| Crystal | Symmetry | Theory | Result |
|---|---|---|---|
| Ca2MgIr2 | C2/c | r²SCAN | E_f -0.39 eV atom⁻¹ |
| TiSnSe2 | P-6m2 | HSE | max abs(m) in Ti atomic spheres 0.56 Bohr magnetons |
| KMo(BO3)2 | R-3 | HSE | calculated energy band gap 1.68 eV |
| Tl2SnF4 | P21/m | r²SCAN | average QTAIM atomic volume of Tl 29.1 Å^3; average QTAIM atomic volume of Sn 24.1 Å^3; average QTAIM atomic volume of F 15.0 Å^3 |
| Ba2Mg3Ga2 | C2/m | r²SCAN | calculated energy band gap 0.00 eV |
| MgAu6Ga | P4/mmm | r²SCAN | real part of the dielectric constant at a wavelength of 633 nm -8.9; imaginary part of the dielectric constant at a wavelength of 633 nm 10 |
| Fe2OCl2 | Fddd | r2SCAN+U | density-of-states mass of conduction electrons 2.4 mₑ; Nc at 300 K 9.4e+19 cm^-3; CB1–CB2 separation within the CBM spin channel 0.21 eV; hole effective mass 8.5 mₑ; density-of-states mass md* for holes 13 mₑ; NV (300 K) 1.2e+21 cm^-3 |
| Ca2Ir4GeAs3 | P-4m2 | r²SCAN | Ge quadrupolar coupling magnitude 37.0 MHz; frequency of the uppermost Ge NQR line 6.16 MHz |
| TiVMoIr | F-43m | r²SCAN | absorption cross section per unit volume of a small sphere in water from 400 to 700 nm 8.0 μm²/μm³; absorption cross section per unit volume of a small sphere in water from 700 to 1350 nm 1.9 μm²/μm³ |
| KPu2S6 | Immm | r²SCAN | total magnetic moment per atom 1.00 μB per atom |
| Rb2CaMnBr6 | R-3 | r2SCAN+U+rVV10 shifted to the HSE06 gap | E_onset (direct absorption, α = 1/μm) 5.28 eV; calculated absorption edge offset above Eg 0.06 eV; E_onset (direct absorption, α = 10/μm) 5.74 eV; α_direct at λ = 589 nm 0.00 per μm; ideal PCE at 0.5 μm absorber thickness (direct transitions only) 0.0 % |
| Na3PmTb2Se6 | C2/m | r2SCAN+rVV10 | average electron effective mass 0.49 mₑ |